Calculated properties

PBEsol on HSE06 geometries run on baddeleyite-type HfO2, copper interstitial defect next to scandium on the hafnium site, charge +1, spin 1/2, about C1 symmetry, nucleus: Cu with 4 O at 1.90 to 1.93 Å, 1 Sc at 2.51 Å and 1 Hf at 2.59 Å, part of the defect and with the most spin finished: net spin on the atom (in its Voronoi cell) = 0.517 electrons